We ran r2SCAN0 on L10 TiRh and found that its formation energy is -0.96 eV per atom. Measurements on TiRh (phase not stated) find a formation enthalpy of -143 kJ/mol (calorimetry at 1400 K, high-temperature mixing calorimetry).